First-principles data

Compound, Case, Functional, Remark, Result
aqueous Ge-Si scission with F⁻ as the etching species (Ge(OH)3-SiH3 cluster for SiGe), "3 further explicit waters, etchant at 1 mol/L, associative path", ωB97M-V/SMD//B3LYP-D4, this method missed its lab check, "E_elec(RC) rel. to isolated reactants -56.8 kJ/mol; electronic energy of the first transition state (Ge-F bond formation) relative to the separated reactants -40.4 kJ/mol; ΔE_el (separated reactants → INT1 adduct) -48.8 kJ/mol; electronic energy of the second saddle point (Ge-Si breaking) relative to the separated-reactant asymptote 71.7 kJ/mol; electronic energy of IM2 (bond cleaved, new group attached to the centre) with respect to the isolated reactants 65.5 kJ/mol; third-step (H transfer) transition-state electronic energy relative to the reactants at infinite separation 79.5 kJ/mol"
the aqueous cleavage of the Si-O bond of Si(OH)3-OB(OH)2 (a cluster model of borosilicate glass) by OH⁻, "3 further explicit waters, etchant at 1 mol/L, associative path", ωB97M-V/SMD//B3LYP-D4, this method missed its lab check, "E_elec(RC) rel. to isolated reactants -103.3 kJ/mol; electronic energy of the first transition state (Si–O bond formation with hydrogen transfer) with respect to the isolated reactants -42.9 kJ/mol; E_elec rel. to isolated reactants (INT, adduct) -88.7 kJ/mol; electronic energy of the second saddle point (Si-O breaking) relative to the separated-reactant asymptote -68.1 kJ/mol; product complex (PC) electronic energy relative to infinitely separated reactants -96.7 kJ/mol"
aqueous-phase hydrolysis of the Ge-Si linkage by water in the Ge(SiH3)F2-SiH3 cluster representing SiGe, "3 further explicit waters, in pure water, direct path with no adduct", ωB97M-V/SMD//B3LYP-D4, this method missed its lab check, "E_elec(RC) rel. to isolated reactants -36.2 kJ/mol; electronic energy of the first transition state relative to the separated reactants (Ge-O forms, Ge-Si breaks and H transfer) 117.4 kJ/mol; electronic energy of the intermediate (bond cleaved, new group on the center) relative to the separated reactants 117.6 kJ/mol; electronic energy of the second transition state (2 hydrogen transfers) with respect to the isolated reactants 125.6 kJ/mol; product complex (PC) electronic energy relative to infinitely separated reactants -48.3 kJ/mol"
hydrolytic Si–N scission by liquid H2O in a Si(OH)3-NHSi(OH)3 cluster representing silicon nitride, "3 further explicit waters, in pure water, associative path", ωB97M-V/SMD//B3LYP-D4, this method missed its lab check, "E_elec(RC) rel. to isolated reactants -59.6 kJ/mol; electronic energy of the first transition state (Si-O bond formation) relative to the separated reactants -1.6 kJ/mol; ΔE_el (separated reactants → INT1 adduct) -12.4 kJ/mol; electronic energy of the second transition state (2 hydrogen transfers) with respect to the isolated reactants 6.8 kJ/mol; E_el(INT2, adduct) − E_el(separated reactants) -49.2 kJ/mol; electronic energy of the third saddle point (Si-N breaking) relative to the separated-reactant limit -42.9 kJ/mol"
oxidation of the Ge–H bond in the Ge cluster model Ge(GeH3)3-H by H2O2 in aqueous solution, "3 further explicit waters, etchant at 1 mol/L, one-step oxidation", ωB97M-V/SMD//B3LYP-D4, this method missed its lab check, E_elec(RC) rel. to isolated reactants -25.5 kJ/mol; product complex (PC) electronic energy relative to infinitely separated reactants -392.7 kJ/mol
"solution-phase oxidation by HO2⁻ of the Ge–Si linkage in GeH(SiH3)(OH)–SiH3 (a cluster mimicking SiGe, with water as solvent)", "3 further explicit waters, etchant at 1 mol/L, multistep oxidation", ωB97M-V/SMD//B3LYP-D4, this method missed its lab check, "E_elec(RC) rel. to isolated reactants -33.6 kJ/mol; electronic energy of the intermediate relative to the separated reactants (with the bond whole) -57.6 kJ/mol; electronic energy of the second transition state relative to the separated reactants (Ge-O forms, Ge-Si breaks and O-O breaks) -27.0 kJ/mol; product complex (PC) electronic energy relative to infinitely separated reactants -515.2 kJ/mol"
hydrolytic Si–N scission by liquid H2O in a Si(NH2)2(OH)-N(SiH3)2 cluster representing silicon nitride, "3 further explicit waters, in pure water, associative path", ωB97M-V/SMD//B3LYP-D4, this method missed its lab check, "E_elec(RC) rel. to isolated reactants -41.9 kJ/mol; relative electronic energy of TS1 (Si–O formation and 2 H transfers, separated reactants taken as zero) 5.5 kJ/mol; E_elec rel. to isolated reactants (INT, adduct) -61.2 kJ/mol; electronic energy at the second saddle point (breaking Si···N bond, 2 transfers of H) with the separated reactants taken as zero 1.7 kJ/mol; product complex (PC) electronic energy relative to infinitely separated reactants -98.6 kJ/mol"
the aqueous cleavage of the Ge-Si bond of Ge(OSiH3)(SiH3)2-SiH3 (a cluster model of SiGe under its native oxide) by HF2⁻, "3 further explicit waters, etchant at 1 mol/L, associative path", ωB97M-V/SMD//B3LYP-D4, this method missed its lab check, "E_elec(RC) rel. to isolated reactants -33.4 kJ/mol; relative electronic energy of TS1 (Ge–F formation and 2 H transfers, separated reactants taken as zero) -20.9 kJ/mol; E_elec rel. to isolated reactants (INT, adduct) -28.2 kJ/mol; electronic energy of the second transition state relative to the separated reactants (Ge-F forms, Ge-Si breaks and 2 H transfers) 91.5 kJ/mol; product complex (PC) electronic energy relative to infinitely separated reactants -70.7 kJ/mol"
AcOOH-mediated oxidation of the silicon model compound SiH(SiH3)F–SiH3 at its Si–Si bond in water, "3 further explicit waters, etchant at 1 mol/L, multistep oxidation", ωB97M-V/SMD//B3LYP-D4, this method missed its lab check, "E_elec(RC) rel. to isolated reactants -32.2 kJ/mol; relative electronic energy of TS1 (Si–O formation and 2 H transfers, separated reactants taken as zero) -11.4 kJ/mol; E_elec rel. to isolated reactants (INT, adduct) -17.6 kJ/mol; electronic energy of the second transition state relative to the separated reactants (Si-O forms, Si-Si breaks, O-O breaks and 2 H transfers) 21.7 kJ/mol; product complex (PC) electronic energy relative to infinitely separated reactants -573.6 kJ/mol"
wet-etch reaction in which liquid water breaks the Si-Si bond of silicon modeled as a Si(SiH3)2(OH)-SiH3 cluster, "2 further explicit waters, in pure water, direct path with no adduct", ωB97M-V/SMD//B3LYP-D4, this method missed its lab check, "E_elec(RC) rel. to isolated reactants -39.2 kJ/mol; electronic energy of the transition state relative to the separated reactants (Si-O forms, Si-Si breaks and 4 H transfers) 70.2 kJ/mol; product complex (PC) electronic energy relative to infinitely separated reactants -116.3 kJ/mol"
the aqueous cleavage of the Si-N bond of Si(NH2)2F-NHSiH3 (a cluster model of silicon nitride) by H3PO4, "2 further explicit waters, etchant at 1 mol/L, associative path", ωB97M-V/SMD//B3LYP-D4, this method missed its lab check, "E_elec(RC) rel. to isolated reactants -59.5 kJ/mol; electronic energy of the first transition state (Si-O bond formation) relative to the separated reactants -56.3 kJ/mol; ΔE_el (separated reactants → INT1 adduct) -119.9 kJ/mol; electronic energy of the second transition state (2 hydrogen transfers) with respect to the isolated reactants -93.1 kJ/mol; E_el(INT2, adduct) − E_el(separated reactants) -143.5 kJ/mol; relative electronic energy of TS3 (Si–O bond forming, separated reactants = 0) -117.8 kJ/mol"
"solution-phase oxidation by HO2⁻ of the Si–Sn linkage in SiF3–SnH3 (a cluster mimicking SiGeSn, with water as solvent)", "3 further explicit waters, etchant at 1 mol/L, multistep oxidation", ωB97M-V/SMD//B3LYP-D4, this method missed its lab check, "E_elec(RC) rel. to isolated reactants -32.2 kJ/mol; electronic energy of the first transition state (Si–O bond formation with hydrogen transfer) with respect to the isolated reactants -30.5 kJ/mol; ΔE_el (separated reactants → INT1 adduct) -128.2 kJ/mol; electronic energy of the second saddle point (Si-Sn breaking) relative to the separated-reactant asymptote -98.1 kJ/mol; electronic energy of IM2 (bond cleaved, new group attached to the centre) with respect to the isolated reactants -116.0 kJ/mol; electronic energy of the third intermediate relative to the separated reactants (with the bond broken and a new group on the center) -112.9 kJ/mol"
"SiH2(GeH3)-H + HF2⁻ (aqueous Si-H cleavage, SiGe cluster model)", "3 further explicit waters, etchant at 1 mol/L, associative path", ωB97M-V/SMD//B3LYP-D4, this method missed its lab check, "E_elec(RC) rel. to isolated reactants -18.1 kJ/mol; electronic energy of the first transition state (Si-F bond formation) relative to the separated reactants 10.2 kJ/mol; E_elec rel. to isolated reactants (INT, adduct) 4.5 kJ/mol; electronic energy of TS2 (Si–H bond cleavage and H transfer) relative to separated reactants 26.3 kJ/mol; product complex (PC) electronic energy relative to infinitely separated reactants -92.8 kJ/mol"
"the aqueous oxidation of the Ge-Si bond of GeH2-Si on an edge of a ten-atom cage cut from silicon and capped with H, as on a (100) face, with Si elsewhere (a cluster model of SiGe) by HO2⁻", "3 further explicit waters, etchant at 1 mol/L, multistep oxidation", ωB97M-V/SMD//B3LYP-D4, this method missed its lab check, "E_elec(RC) rel. to isolated reactants -29.1 kJ/mol; electronic energy of the first transition state (Si-O bond formation) relative to the separated reactants -22.9 kJ/mol; electronic energy of the intermediate relative to the separated reactants (with the bond whole) -52.9 kJ/mol; electronic energy of the second transition state relative to the separated reactants (Ge-O forms, Ge-Si breaks and O-O breaks) 6.4 kJ/mol; product complex (PC) electronic energy relative to infinitely separated reactants -445.6 kJ/mol"
aqueous scission of the silicon–oxygen bond in Si(OSiH3)(OH)2-OH (a molecular model for SiO2) by HF in the presence of H3O⁺, "3 further explicit waters, etchant at 1 mol/L, its parts already together, associative path", ωB97M-V/SMD//B3LYP-D4, this method missed its lab check, "E_elec(RC) rel. to isolated reactants -37.4 kJ/mol; relative electronic energy of TS1 (Si–F formation and 3 H transfers, separated reactants taken as zero) -10.5 kJ/mol; E_elec rel. to isolated reactants (INT, adduct) -64.7 kJ/mol; electronic energy of the second saddle point (Si-O breaking) relative to the separated-reactant asymptote -52.4 kJ/mol; product complex (PC) electronic energy relative to infinitely separated reactants -77.6 kJ/mol"
"aqueous reaction SiF3-NHSiH3 + F⁻ (Si–N cleavage, SiN_x cluster model)", "no further explicit waters, etchant at 1 mol/L, associative path", ωB97M-V/SMD//B3LYP-D4, "this method missed its lab check; with so few waters the separated reactants lie too high, so the etchant seems too reactive", "E_elec(RC) rel. to isolated reactants -40.8 kJ/mol; electronic energy of the first transition state (Si-F bond formation) relative to the separated reactants -35.2 kJ/mol; E_elec rel. to isolated reactants (INT, adduct) -148.4 kJ/mol; product complex (PC) electronic energy relative to infinitely separated reactants 87.1 kJ/mol"
the aqueous cleavage of the Ge-Ge bond of GeH2(GeH3)-GeH3 (a cluster model of germanium) by NH3, "3 further explicit waters, etchant at 1 mol/L, direct path with no adduct", ωB97M-V/SMD//B3LYP-D4, this method missed its lab check, "E_elec(RC) rel. to isolated reactants -26.6 kJ/mol; electronic energy of the first intermediate relative to the separated reactants (with the bond broken and a new group on the center) 75.4 kJ/mol; electronic energy of IM2 (bond cleaved, new group attached to the centre) with respect to the isolated reactants 76.2 kJ/mol; third-step (H transfer) transition-state electronic energy relative to the reactants at infinite separation 107.6 kJ/mol; product complex (PC) electronic energy relative to infinitely separated reactants 7.1 kJ/mol"
aqueous cleavage of the Si-O bond of Si(OH)3-OAl(OH)3⁻ (a cluster model of a silicate of Al) by OH⁻, "3 further explicit waters, etchant at 1 mol/L, associative path", ωB97M-V/SMD//B3LYP-D4, "this method missed its lab check; continuum solvation is poor at so high a charge; includes the metal's uptake of water; the metal may hold too few waters; forms with a further bridge, which can be much lower, were left out", "E_elec(RC) rel. to isolated reactants -86.8 kJ/mol; electronic energy of the first transition state (Si-O bond formation) relative to the separated reactants -27.4 kJ/mol; ΔE_el (separated reactants → INT1 adduct) -54.6 kJ/mol; ΔE_elec of the H-transfer transition state TS2 vs. separated reactants -13.5 kJ/mol; E_el(INT2, adduct) − E_el(separated reactants) -15.8 kJ/mol; electronic energy of the third saddle point (Si-O breaking) relative to the separated-reactant limit -13.0 kJ/mol"
"hydrolytic scission of the Si–N linkage of Si(OSiH3)2(NH2)-NHSiH3, a molecular model of silicon oxynitride, facilitated by H3PO4 in aqueous medium", "3 further explicit waters, etchant at 1 mol/L, associative path", ωB97M-V/SMD//B3LYP-D4, this method missed its lab check, "E_elec(RC) rel. to isolated reactants -56.2 kJ/mol; electronic energy of the first transition state (Si-O bond formation) relative to the separated reactants -62.6 kJ/mol; ΔE_el (separated reactants → INT1 adduct) -107.9 kJ/mol; ΔE_elec of the H-transfer transition state TS2 vs. separated reactants -60.0 kJ/mol; E_el(INT2, adduct) − E_el(separated reactants) -101.6 kJ/mol; relative electronic energy of TS3 (Si–O bond forming, separated reactants = 0) -78.3 kJ/mol"
cleavage of the Si–Si bond in the Si cluster model SiH(SiH3)2-SiH3 by aqueous HF2⁻, "3 further explicit waters, etchant at 1 mol/L, associative path", ωB97M-V/SMD//B3LYP-D4, this method missed its lab check, "E_elec(RC) rel. to isolated reactants -21.0 kJ/mol; relative electronic energy of TS1 (Si–F formation and 2 H transfers, separated reactants taken as zero) 16.5 kJ/mol; E_elec rel. to isolated reactants (INT, adduct) 10.1 kJ/mol; electronic energy of the second transition state relative to the separated reactants (Si-Si breaks and H transfer) 65.9 kJ/mol; product complex (PC) electronic energy relative to infinitely separated reactants -105.8 kJ/mol"
"aqueous Al(OH)2(H2O)-OAl(OH)2(H2O) + NH3 reaction (Al–O cleavage, Al2O3 cluster model)", "3 further explicit waters, etchant at 1 mol/L, a path on which the metal first binds the new group", ωB97M-V/SMD//B3LYP-D4, "this method missed its lab check; includes the metal's uptake of water; the metal may hold too few waters; forms with a further bridge, which can be much lower, were left out", "E_elec(RC) rel. to isolated reactants -111.0 kJ/mol; electronic energy of the first transition state (Al-N bond formation) relative to the separated reactants -63.8 kJ/mol; reaction intermediate electronic energy (bond not yet cleaved, incoming non-water group coordinated to the metal, zero at infinitely separated reactants) -104.3 kJ/mol; electronic energy of the second saddle point (Al-O breaking) relative to the separated-reactant asymptote -63.7 kJ/mol; product complex (PC) electronic energy relative to infinitely separated reactants -79.3 kJ/mol"
H3O⁺-assisted cleavage of the Si–N bond of Si(NH2)3-NHSi(OH)3 (a Si3N4 model cluster) by HF in water, "3 further explicit waters, etchant at 1 mol/L, its parts already together, associative path", ωB97M-V/SMD//B3LYP-D4, this method missed its lab check, "E_elec(RC) rel. to isolated reactants -112.9 kJ/mol; electronic energy of the first transition state (Si-F bond formation) relative to the separated reactants -100.4 kJ/mol; ΔE_el (separated reactants → INT1 adduct) -213.3 kJ/mol; E_el(TS2, Si–O forming) − E_el(separated reactants) -159.6 kJ/mol; E_el(INT2, adduct) − E_el(separated reactants) -177.1 kJ/mol; third-step (H transfer) transition-state electronic energy relative to the reactants at infinite separation -172.4 kJ/mol"
the aqueous cleavage of the Si-Si bond of SiH(SiH3)2-SiH3 (a cluster model of silicon) by two HF, "3 further explicit waters, etchant at 1 mol/L, its parts already together, associative path", ωB97M-V/SMD//B3LYP-D4, this method missed its lab check, "E_elec(RC) rel. to isolated reactants -21.9 kJ/mol; relative electronic energy of TS1 (Si–F formation and 2 H transfers, separated reactants taken as zero) 67.5 kJ/mol; E_elec rel. to isolated reactants (INT, adduct) 51.1 kJ/mol; electronic energy of the second transition state relative to the separated reactants (Si-Si breaks and H transfer) 84.1 kJ/mol; product complex (PC) electronic energy relative to infinitely separated reactants -85.0 kJ/mol"
aqueous-phase silicon–nitrogen bond hydrolysis assisted by H2SO4 in silicon nitride modeled as the Si(NH2)2F-NHSiH3 cluster, "3 further explicit waters, etchant at 1 mol/L, its parts already together, associative path", ωB97M-V/SMD//B3LYP-D4, this method missed its lab check, "E_elec(RC) rel. to isolated reactants -64.1 kJ/mol; electronic energy of the first transition state (Si-O bond formation) relative to the separated reactants -60.1 kJ/mol; ΔE_el (separated reactants → INT1 adduct) -111.3 kJ/mol; electronic energy of the second transition state (2 hydrogen transfers) with respect to the isolated reactants -90.9 kJ/mol; E_el(INT2, adduct) − E_el(separated reactants) -134.9 kJ/mol; relative electronic energy of TS3 (Si–O bond forming, separated reactants = 0) -123.0 kJ/mol"
the aqueous cleavage of the Si-N bond of Si(OH)3-NH2 (a cluster model of silicon nitride) by F⁻, "2 further explicit waters, etchant at 1 mol/L, associative path", ωB97M-V/SMD//B3LYP-D4, this method missed its lab check, "E_elec(RC) rel. to isolated reactants -64.6 kJ/mol; electronic energy of the first transition state (Si-F bond formation) relative to the separated reactants -33.4 kJ/mol; ΔE_el (separated reactants → INT1 adduct) -56.8 kJ/mol; ΔE_elec of the H-transfer transition state TS2 vs. separated reactants -32.1 kJ/mol; E_el(INT2, adduct) − E_el(separated reactants) -49.5 kJ/mol; third-step (H transfer) transition-state electronic energy relative to the reactants at infinite separation -44.6 kJ/mol"
aqueous cleavage of the Si-Cl bond of Si(OSiH3)(OH)2-Cl (a cluster model of SiO2 with leftover Cl) by HF, "3 further explicit waters, etchant at 1 mol/L, associative path", ωB97M-V/SMD//B3LYP-D4, this method missed its lab check, "E_elec(RC) rel. to isolated reactants -34.2 kJ/mol; relative electronic energy of TS1 (Si–F formation and 2 H transfers, separated reactants taken as zero) -15.2 kJ/mol; E_elec rel. to isolated reactants (INT, adduct) -54.1 kJ/mol; electronic energy of the second saddle point (Si-Cl breaking) relative to the separated-reactant asymptote -52.3 kJ/mol; product complex (PC) electronic energy relative to infinitely separated reactants -94.0 kJ/mol"
the aqueous cleavage of the Ge-Si bond of Ge(OH)3-SiH3 (a cluster model of SiGe) by HF, "3 further explicit waters, etchant at 1 mol/L, associative path", ωB97M-V/SMD//B3LYP-D4, this method missed its lab check, "E_elec(RC) rel. to isolated reactants -35.4 kJ/mol; relative electronic energy of TS1 (Ge–F formation and 2 H transfers, separated reactants taken as zero) -13.3 kJ/mol; ΔE_el (separated reactants → INT1 adduct) -24.4 kJ/mol; electronic energy of the second saddle point (Ge-Si breaking) relative to the separated-reactant asymptote 117.9 kJ/mol; electronic energy of IM2 (bond cleaved, new group attached to the centre) with respect to the isolated reactants 119.4 kJ/mol; ΔE(TS3) vs. separated reactants (2 H transfers) 127.2 kJ/mol"
"aqueous reaction Si(NH2)F2-NHSiH3 + HF2⁻ (Si–N scission, SiN_x cluster model)", "3 further explicit waters, etchant at 1 mol/L, associative path", ωB97M-V/SMD//B3LYP-D4, this method missed its lab check, "E_elec(RC) rel. to isolated reactants -33.1 kJ/mol; electronic energy of the first transition state (Si–F bond formation with hydrogen transfer) with respect to the isolated reactants -30.3 kJ/mol; ΔE_el (separated reactants → INT1 adduct) -73.5 kJ/mol; electronic energy of the second transition state (2 hydrogen transfers) with respect to the isolated reactants -43.2 kJ/mol; E_el(INT2, adduct) − E_el(separated reactants) -82.9 kJ/mol; product complex (PC) electronic energy relative to infinitely separated reactants -173.3 kJ/mol"
H3PO4-assisted hydrolysis of the Si–Si bond in the silicon cluster model Si(SiH3)F2-SiH3 in aqueous solution, "3 further explicit waters, etchant at 1 mol/L, associative path", ωB97M-V/SMD//B3LYP-D4, this method missed its lab check, "E_elec(RC) rel. to isolated reactants -43.1 kJ/mol; electronic energy of the first transition state (Si–O bond formation with hydrogen transfer) with respect to the isolated reactants 4.5 kJ/mol; E_elec rel. to isolated reactants (INT, adduct) -29.1 kJ/mol; electronic energy of the second transition state relative to the separated reactants (Si-Si breaks and 2 H transfers) 36.5 kJ/mol; product complex (PC) electronic energy relative to infinitely separated reactants -149.0 kJ/mol"
the aqueous cleavage of the Ge-Ge bond of GeH2(GeH3)-GeH3 (a cluster model of germanium) by water (helped by ethylenediamine), "3 further explicit waters, etchant at 1 mol/L, direct path with no adduct", ωB97M-V/SMD//B3LYP-D4, this method missed its lab check, "E_elec(RC) rel. to isolated reactants -28.7 kJ/mol; electronic energy of the intermediate (bond cleaved, new group on the center) relative to the separated reactants 48.6 kJ/mol; ΔE_elec of the H-transfer transition state TS2 vs. separated reactants 88.2 kJ/mol; product complex (PC) electronic energy relative to infinitely separated reactants -3.5 kJ/mol"
the aqueous cleavage of the Si-Si bond of Si(SiH3)2(OH)-SiH3 (a cluster model of silicon) by HF, "no further explicit waters, etchant at 1 mol/L, direct path with no adduct", ωB97M-V/SMD//B3LYP-D4, this method missed its lab check, "E_elec(RC) rel. to isolated reactants -29.8 kJ/mol; electronic energy of the transition state relative to the separated reactants (Si-F forms, Si-Si breaks and H transfer) 129.7 kJ/mol; product complex (PC) electronic energy relative to infinitely separated reactants -138.1 kJ/mol"
the aqueous cleavage of the Si-C bond of Si(OH)3-C(SiH3)3 (a cluster model of SiC or SiCO) by OH⁻, "3 further explicit waters, etchant at 1 mol/L, associative path", ωB97M-V/SMD//B3LYP-D4, this method missed its lab check, "E_elec(RC) rel. to isolated reactants -94.2 kJ/mol; electronic energy of the first transition state (Si-O bond formation) relative to the separated reactants -40.4 kJ/mol; E_elec rel. to isolated reactants (INT, adduct) -65.9 kJ/mol; ΔE(TS2, Si–C cleavage + H transfer) vs. separated reactants -31.2 kJ/mol; product complex (PC) electronic energy relative to infinitely separated reactants -150.4 kJ/mol"